DFT results

Task: estimate the PBE result for a sheet of AgBP2S6 (in-plane strain: -1.5%, biaxial).
Answer: valence band maximum below the vacuum level 5.66 eV

Q: What does vdW-DF2 give for a sheet of CdI2 (in-plane strain: +4%, biaxial)?
A: The valence band maximum below the vacuum level is 6.90 eV.

Q: What does PBE give for a sheet of MoSe2 (fixed MoS2 cell)?
A: The valence band maximum below the vacuum level is 5.14 eV.

Q: What does LDA give for a sheet of PtS2?
A: The valence band maximum below the vacuum level is 6.52 eV.

Task: estimate the PBE result for a sheet of BiSbTe3.
Answer: valence band maximum below the vacuum level 5.15 eV

Q: What does PBE give for a sheet of Mo3S4Se2 (in-plane strain: -0.5%, biaxial) (remark: doubtful)?
A: The valence band maximum below the vacuum level is 5.91 eV.

Q: What does RPBE give for a sheet of Bi2SeTe2?
A: The valence band maximum below the vacuum level is 5.41 eV.

Q: What does PBEsol give for a sheet of MgI2 (+0.8% in-plane uniaxial strain perpendicular to the shortest lattice vector)?
A: The valence band maximum below the vacuum level is 6.38 eV.

Task: estimate the HSE06 result for a sheet of PtAsF (+0.75% in-plane uniaxial strain perpendicular to the shortest lattice vector) (remark: doubtful).
Answer: valence band maximum below the vacuum level 6.81 eV

Task: estimate the PBEsol result for a sheet of GaSBr (in-plane strain: -0.5%, biaxial).
Answer: valence band maximum below the vacuum level 6.21 eV

Task: estimate the PBE0@PBE result for a sheet of PbI2.
Answer: valence band maximum below the vacuum level 7.14 eV

Q: What does HSE06@PBE give for a sheet of Sn3PbO4 (-1.6% in-plane uniaxial strain perpendicular to the shortest lattice vector) (remark: doubtful)?
A: The valence band maximum below the vacuum level is 6.09 eV.